DFT results

DFT-LDA predicts that Ge substituting for Al in InAlSb2 (R3m) (1 in 7) has a calculated HOMO-LUMO energy gap ΔE$_{HL}$ of 0.000 eV.
HSE06 hybrid DFT predicts that the Ca$_{4}$Mg(110) surface (#114) (19.9 Å slab) (remark: doubtful: it includes the strain energy of another functional's geometry) has a specific surface energy of 0.4 J m⁻².
DFT-LDA predicts that a $\mathrm{Cu_{Pd}}$ center (4-fold site) in Pd$_{2}$Si (#157) (site fraction 1/18) (remark: doubtful: it includes the strain energy of another functional's geometry) has a substitution energy of 0.9 eV.
HSE06 hybrid DFT predicts that the Ta$_{5}$W$_{4}$Al(110) surface (#123) (6.9 Å slab) (remark: doubtful: it includes the strain energy of another functional's geometry) has a specific surface energy of 3.1 J m⁻².
HSEsol predicts that In3N2As (P3m1) has a D(E) averaged from about 0.4 eV below to about 0.4 eV above E$_{F}$ of 0.101 states/eV per atom.
HSE06 hybrid DFT predicts that TlCu$_{3}$S$_{2}$ (#12) has a calculated VBM–CBM gap of 1.2 eV.
r2SCAN meta-GGA gives LaNiSnSi (#63) an E$_{form}$ of -0.8 eV/atom.
r2SCAN meta-GGA predicts that Ir$_{2}$Co$_{3}$NiAl$_{2}$ (#47) (remark: doubtful) has an average volume per atom of 12 Å³/atom.
r2SCAN meta-GGA predicts that a $\mathrm{Pb_{In}}$ center (site 2 of 3) in Pt$_{3}$In$_{2}$ (#194) (site fraction 1/16) has a D(E) averaged from about 0.4 eV below to about 0.4 eV above E$_{F}$ of 0.216 states/eV per atom.
HISS predicts that the (010) surface of Ga2AlBAs4 (Cm) (7.7 Å film) has an ionization potential (IP) of 5.8 eV.
optB86b-vdW predicts that the NiAl$_{4}$(110) surface (#139) (3.9 Å slab) has a D(E) averaged from about 0.2 eV below to about 0.2 eV above E$_{F}$ of 0.549 states/eV per atom.
DFT (PBEsol) predicts that Ir$_{2}$PdSi$_{2}$ (#127) has a D(E) averaged from about 0.2 eV below to about 0.2 eV above E$_{F}$ of 0.335 states/eV per atom, a VRH shear modulus G of 79.57 GPa, a modulus of elasticity (Hill average) of 216.6 GPa, an elastic constant C$_{11}$ of 351.9 GPa, an elastic constant C$_{12}$ of 254.7 GPa and an elastic constant C$_{13}$ of 154.1 GPa.
DFT (PBEsol) gives a $\mathrm{Al_{Ga}}^{×}$ center (6-fold site) in InGa$_{2}$Al$_{2}$N$_{5}$ (#107) (50-site supercell, all Δμ = 0 relative to the elemental phases) a formation energy of -2.4 eV.
HSE06 hybrid DFT gives the WTaAs$_{3}$(100) surface (#12) (22.1 Å slab) a calculated VBM–CBM gap of 0.0 eV.
r2SCAN meta-GGA predicts that a neutral Ca vacancy (next to 8 Ca and 6 Sr) in Sr3Ca4 (I4/mmm) (35-atom cell, Ca-rich) has a formation energy of 0.8 eV.
r2SCAN meta-GGA predicts that ordered Mg$_{0.5}$Cd$_{0.5}$Zr$_{3}$ (#65) has a mean interatomic distance between cadmium and its 12 nearest neighbouring atoms of 3.159 angstrom.
r2SCAN meta-GGA gives W$_{2}$Co$_{2}$NiRh (#5) a mean interatomic distance between nickel and its 12 nearest neighbouring atoms of 2.617 angstrom and a mean interatomic distance between rhodium and its 12 nearest neighbouring atoms of 2.623 angstrom.
r²SCAN+D3(BJ) predicts that a $\mathrm{Ru_{Si}}$ center in orthorhombic SiSe$_{2}$ (site fraction 1/12) has a substitution energy of 2.2 eV.
HSE06 hybrid DFT gives Cu substituting for Pd in MnP-type PdSi (Pnma) (1 in 16) a D(E) averaged from about 0.4 eV below to about 0.4 eV above E$_{F}$ of 0.231 states/eV per atom.
HSE06 hybrid DFT gives the (11-20) surface of Si4C (R-3m) (3.5 Å film) (remark: doubtful: it includes the strain energy of another functional's geometry) a specific surface energy of 0.8 J m⁻².
HSE06 hybrid DFT gives KAt (#225) a calculated VBM–CBM gap of 3.8 eV.
r2SCAN meta-GGA predicts that the Ta$_{3}$MoSi$_{2}$(110) surface (#42) (8.7 Å slab) has a specific surface energy of 2.6 J m⁻².
DFT (PBEsol) gives the Hf$_{2}$NbGa(110) surface (#123) (9.7 Å slab) a calculated VBM–CBM gap of 0.0 eV.
HSE06 hybrid DFT predicts that the (101) surface of eta-Mn3N2 (I4/mmm) (10.9 Å film) (remark: not the ground state) has a magnetization M of 2.4 Bohr magnetons per atom.